Calculated properties

1. monoclinic (P21/c) HfO₂ with Al on 12.5% and Ce on 6.25% of cation sites and compensating vacancies on 3.12% of O sites, fully relaxed Hf₂₆Al₄Ce₂O₆₂ supercell, one special quasi-random structure: r2SCAN+rVV10 effective coordination number of Al 5.1, mean bond length at Al sites 1.893 Å, effective coordination number of Hf 6.5, mean bond length at Hf sites 2.113 Å, effective coordination number of Ce 6.3, mean bond length at Ce sites 2.268 Å
2. monoclinic (P21/c) HfO2 with Al on 6.25% of the cation sites and compensating vacancies on 1.56% of the O sites, clamped to the polar phase's (001) plane at +3% biaxial strain, in its own lowest orientation, one quasi-random Hf30Al2O63 cell: r2SCAN+rVV10 effective coordination number of Al 5.0, mean bond length at Al sites 1.919 Å, effective coordination number of Hf 6.5, mean bond length at Hf sites 2.122 Å, effective coordination number of O 3.3, mean bond length at O sites 2.110 Å
3. Zn and Mo co-doped wurtzite AlN (12.5% and 4.17% of cation sites, respectively), fully relaxed Al₄₀Zn₆Mo₂N₄₈ supercell, one special quasi-random structure: r2SCAN+rVV10 effective coordination number of Al 3.9, mean bond length at Al sites 1.886 Å, effective coordination number of Zn 3.9, mean bond length at Zn sites 2.020 Å, effective coordination number of Mo 3.9, mean bond length at Mo sites 1.867 Å
4. zincblende Al₀.₆₇Sc₀.₃₃N containing compensating cation vacancies (2.08% of cation sites) and nitrogen vacancies (2.08% of nitrogen sites), fully relaxed Al₃₁Sc₁₆N₄₇ supercell, one special quasi-random structure: r2SCAN+rVV10 effective coordination number of Al 3.9, mean bond length at Al sites 1.901 Å, effective coordination number of Sc 3.9, mean bond length at Sc sites 2.075 Å, effective coordination number of N 3.7, mean bond length at N sites 1.942 Å